Simulation summary

[DFT (PBEsol)] Q³ α-cristobalite SiO2(101) surface (4.9 SiOH nm⁻²), band of the bend of OH bonded to Si (mixed with the Si-O stretch of OH bonded to Si; the lower in wavenumber of 2 such; one mode per cell) at the reacting site before the step Hf-O-H* + AlMe3 → Hf-O-AlMe2* + CH4 (earlier: HfCl4 binds at O-H and loses Cl as HCl, then H2O replaces the grafted group's Cl with OH, releasing HCl (three times)), 1.6 nm² per periodic cell (remark: not checked against measurements; rough, from few k-points): sum of the two in-plane components of the infrared intensity per cell = 84 km/mol
[HSE06 ΔSCF on r2SCAN+rVV10 geometries] Si0.5Ge0.5(100) surface with OH bound to the Si atom and H to the Ge atom of each dimer, on alternating sides of the row, C atom (in C8H26N4Sn; bonded to 3 H and N; one of 8 alike) of reacted Sn(NMe2)4 (turned into C8H26N4Sn (with H2 from the slab, on Ge)), 0.82 nm⁻² coverage (remark: not checked against measurements; one random arrangement of the alloy; other products may be lower): C 1s CLS w.r.t. C coordinated to 3 H and 1 N in a free Sn(NMe2)4 molecule = -0.87 eV
[r2SCAN+rVV10] initially bare CoSi2(111), ending in a Si-Co-Si trilayer, after adsorbing 16.4 O per nm², reaction O(g) → O(surface), 1.10 nm² cell (remark: not checked against measurements; a rebuilt layer, which a real surface needn't reach; the slab may be too thin): mean ΔE_rxn from zero up to this coverage = -7.09 eV
[HSE06 hybrid DFT] HfSiO4 [I41/amd], B on Si's site next to F on O's site, in its lowest form at each charge (remark: not checked against measurements): lowest eigenvalue of the elastic dipole tensor in charge state 0 (positive for lattice expansion) = -11.0 eV, middle principal value of the elastic dipole tensor P_ij at q = 0 (positive = expands the crystal) = -8.0 eV, largest principal value of the elastic dipole tensor in charge state 0 (positive for lattice expansion) = 0.7 eV
[RPBE//rev-vdW-DF2] surface step MoOCl4* + H* → MoOCl3* + HCl* on Si-terminated tetragonal MoSi2(112) with 7.3 H per nm² already adsorbed, slab cell with a surface area of 1.24 nm² (remark: the layer rearranges into a higher form than its reference, and a lower one may exist; the surface itself rearranges; the barrier may be too low, as DFT didn't follow the whole path; DFT didn't follow the whole path; further bonds break past the saddle): E_a relative to separately adsorbed reactants = 2.06 eV
[HSE06 + one-dimensional multiphonon theory] β-gallium oxide [C2/m], N–vacancy complex (NO–VO), on O bonded to 4 Ga at 2.01 Å on average and O bonded to 4 Ga at 2.01 Å on average, magnetization 1 μB per cell at charge +2 and 0 μB per cell at charge +1, not the lowest-energy form at charge +2 (remark: the host also self-traps holes; the repulsion is overstated; such values missed their lab check badly, and real capture can be far faster): direct non-radiative multiphonon capture cross-section for holes at room temperature, defect initially in charge state +1 = 6.6e-20 cm², direct non-radiative multiphonon capture cross-section for holes at 150 K, defect initially in charge state +1 = 2.3e-21 cm², direct non-radiative multiphonon capture cross-section for holes at 450 K, defect initially in charge state +1 = 3.1e-19 cm², direct multiphonon rate coefficient for hole capture at room temperature into the defect with initial charge q = +1 = 4e-13 cm³/s, activation energy of the hole capture cross section near 300 K for charge state +1 = 0.11 eV
[DD-PBE0 on HSE06 geometries] rutile tin dioxide [P42/mnm], Ga–In complex (GaSn–InSn), charge -1, spin 1/2, about Cs symmetry, nucleus: Ga with 6 O at 1.91 to 2.13 Å, part of the defect, 2.13 Å from the atom with the most spin (remark: the isotropic part lacks core polarization): ⁶⁹Ga isotropic hyperfine coupling = -35.5 MHz, Ga-69 dipolar hyperfine constant A_dip (A∥ = A_iso + 2A_dip) = 0.23 MHz
[r2SCAN + T-matrix and Boltzmann transport] cubic BAs [F-43m], Ni on B's site, charge +1, no free-carrier scattering (remark: this method missed its lab check on dopants that give free carriers; rough, as its electronic state depends on the k-points): κ_lat(300 K) at a defect concentration of 1×10¹⁷ cm⁻³ = 1400 W/m-K, κ_ph (T = 300 K, n_def = 1 × 10¹⁸ cm⁻³) = 1080 W/m-K, κ_ph (T = 300 K, n_def = 1 × 10¹⁹ cm⁻³) = 399 W/m-K, lattice contribution to the thermal conductivity at room temperature with 1 × 10²⁰ defects per cm³ = 87.6 W/m-K